GGA-PBEsol run on Fe6 Sc2 Ta3 Ti1 in #107 finished: excess enthalpy over a mechanical mixture of P4/mmm ScTi2Fe3 and P4/mmm ScTa2Fe3 = -14.28 meV/atom, VRH Poisson's ratio = 0.307, isotropic aggregate V_P = 5.441 km s⁻¹, transverse elastic wave velocity in the polycrystal = 2.871 km s⁻¹, Debye temperature (elastic) = 398.5 K